substrate-free HfO₂ film 6 cation layers thick, cut parallel to the (110) plane of the tetragonal P42/nmc crystal, hkl for a 3.6 × 3.6 × 5.2 Å cell, surface substitution of 1 × (2 N for 3 O) per 26 Å² cell per side / r2SCAN+rVV10 (remark: not checked against measurements) / E(parent bulk) − E(monoclinic P21/c bulk): 127.8 meV per cation